Calculated properties

RPBE-D3//r2SCAN+rVV10 gives HBr adsorbed on fluorinated α-Al2O3(0001) with 5.1 terminal F and 5.1 bridging F per nm² (0.73 intact molecules per nm²) (remark: not checked against measurements) a ΔE_ads (negative means binding) of -0.19 eV.
r2SCAN predicts that a nearest-neighbor Va(O)–H(i) pair in monoclinic HfO2 (at the O site with 4 Hf neighbors (average distance 2.20 Å), spin moment 1 μB in the 0 charge state and 0 μB in the -1 charge state, with the 0 charge state in a metastable structure) (remark: one charge is never the lowest (negative U); from an extrapolated curve; such values missed their lab check) has a Franck–Condon relaxation energy in charge state -1 after a vertical transition from charge state 0 of 0.93 eV.